* CsAgBi2O4 in C2/m: r²SCAN+rVV10 shifted to the HSE06 gap RI at 589 nm (36° from the c axis) 2.11, refractive index at 589 nm in a direction 47° from the a axis 2.20, refractive index for 589 nm light polarised parallel to the b-axis 2.33